Calculated properties

At the HISS level, NiAlP (space group F-43m) shows a Voigt-Reuss-Hill Poisson ratio ν_VRH of 0.350, a polycrystalline longitudinal sound velocity of 6.929 km s⁻¹, a vt (polycrystal) of 3.325 km s⁻¹ and a θD from the mean sound velocity of 472.9 K.